Computed values

* Cs3NaAg2P2 (Pm): r2SCAN+rVV10 hole mass (at 2° from c) 2.4 m_e, hole mass (along b) 2.7 m_e, hole mass (at 2° from the normal to the bc plane) 8.8 m_e
* SnS (P4/nmm): r2SCAN+rVV10 hole mass (in the ab plane) 1.2 m_e, hole mass (along c) 0.31 m_e; vs experimental value: SnS (orthorhombic, Pnma): hole mass = 0.2 m_e (single crystal, in the basal plane, infrared free-carrier reflection), hole mass = 0.95 m_e (density-of-states)
* SrHf4(PO4)6 (R-3): r²SCAN hole mass (in the ab plane) 24 m_e, hole mass (along c) 17 m_e
* Na3Tl3FeO8 (C2/m): r²SCAN hole mass (along a) 1.1 m_e, hole mass (along b) 3.6 m_e